Simulation summary

RPBE run on Cu2 Hf1 P2(0001) slab in P-3m1, d_slab = 18.2 Å finished: electronic density of states near the Fermi level (within about 0.2 eV) = 0.144 states/eV per atom
PBE run on Co1 Ge1 Pt1 Si1 in P21 finished: electronic density of states near the Fermi level (within about 0.2 eV) = 0.385 states/eV per atom
PBE run on TaTiB2 in R-3m, (10-10) surface, 5.6 Å film finished: electronic density of states near the Fermi level (within about 0.2 eV) = 0.534 states/eV per atom
PBEsol run on Mo1 Si4 W1(110) slab in P4/mmm, d_slab = 6.8 Å finished: electronic density of states near the Fermi level (within about 0.2 eV) = 0.621 states/eV per atom
PBEsol run on rhombohedral Bi(11-20) slab, d_slab = 11.4 Å (remark: doubtful) finished: electronic density of states near the Fermi level (within about 0.2 eV) = 0.124 states/eV per atom
LDA run on Bi1 In1 Mn1 Te4 in R3m, ultrathin sheet, thickness 1 layer finished: electronic density of states near the Fermi level (within about 0.2 eV) = 0.269 states/eV per atom, degree of spin polarisation around EF = 33.95 %, maximum local spin moment = 4.526 Bohr magnetons
PBEsol run on CoNiGe2Si2 in R3m, (11-20) surface, 5.8 Å film finished: electronic density of states near the Fermi level (within about 0.2 eV) = 0.656 states/eV per atom
PBEsol run on Ti3AlN4 in P3m1, (11-20) surface, 4.8 Å film finished: electronic density of states near the Fermi level (within about 0.2 eV) = 0.365 states/eV per atom
PBEsol run on Hf1 N1 Ti1 in Cmmm finished: electronic density of states near the Fermi level (within about 0.2 eV) = 0.457 states/eV per atom
optB88-vdW run on Si4 Ti1 Zr1 in Amm2 finished: electronic density of states near the Fermi level (within about 0.2 eV) = 0.219 states/eV per atom
PW91 run on Ag1 Al1 in R-3m finished: electronic density of states near the Fermi level (within about 0.2 eV) = 0.347 states/eV per atom
PBEsol run on ScZrGa2Ge2 in Amm2, (010) surface, 3.9 Å film (remark: doubtful) finished: electronic density of states near the Fermi level (within about 0.2 eV) = 0.625 states/eV per atom
PBE run on R8 Ge(11-20) slab, slab thickness 16.0 Å, H-passivated (remark: doubtful) finished: electronic density of states near the Fermi level (within about 0.2 eV) = 0.030 states/eV per atom
LDA run on CoPd in R-3m, (11-20) surface, 8.0 Å film finished: electronic density of states near the Fermi level (within about 0.2 eV) = 1.343 states/eV per atom, degree of spin polarisation around EF = -75.06 %, maximum local spin moment = 2.050 Bohr magnetons
vdW-DF-cx run on Ge1 Si1 Ti1(110) slab in F222, d_slab = 6.4 Å finished: electronic density of states near the Fermi level (within about 0.2 eV) = 0.475 states/eV per atom
PBE run on Ge1 La1 Pt1(110) slab in I41md, d_slab = 4.6 Å finished: electronic density of states near the Fermi level (within about 0.2 eV) = 0.571 states/eV per atom
PBE run on Ta2VC3 in I4/mmm, (110) surface, 6.5 Å film (remark: doubtful: the k-mesh, or the interpolation on it, may be too coarse) finished: electronic density of states near the Fermi level (within about 0.2 eV) = 0.519 states/eV per atom
r2SCAN run on C49 ZrSi2(110) slab, d_slab = 10.7 Å finished: electronic density of states near the Fermi level (within about 0.2 eV) = 0.309 states/eV per atom
LDA run on Ag1 Ni1 in R-3m (remark: doubtful) finished: electronic density of states near the Fermi level (within about 0.2 eV) = 1.043 states/eV per atom
vdW-DF-cx run on NiSi in Pmmn finished: electronic density of states near the Fermi level (within about 0.2 eV) = 0.273 states/eV per atom, Fermi-surface average of vF = 5.872 10⁵ m/s
r2SCAN run on Ni1 Pd1, (110)-oriented slab, ≈8-Å-thick layer, film plane {100} in the underlying cubic frame, outermost Ni exchanged for Au finished: electronic density of states near the Fermi level (within about 0.2 eV) = 0.944 states/eV per atom, degree of spin polarisation around EF = -64.28 %, maximum local spin moment = 1.053 Bohr magnetons
PBEsol run on Ag1 Cu1 Ni1 Sn1, (110)-oriented slab, ca. 9 Å thick, outermost tin exchanged for antimony finished: electronic density of states near the Fermi level (within about 0.2 eV) = 0.432 states/eV per atom
PBE run on Mo2 Nb1 Ti1(010) slab in Imm2, d_slab = 6.6 Å finished: electronic density of states near the Fermi level (within about 0.2 eV) = 1.318 states/eV per atom
rVV10 run on N2 Ti1 Zr1(110) slab in P4/mmm, d_slab = 4.5 Å finished: electronic density of states near the Fermi level (within about 0.2 eV) = 0.612 states/eV per atom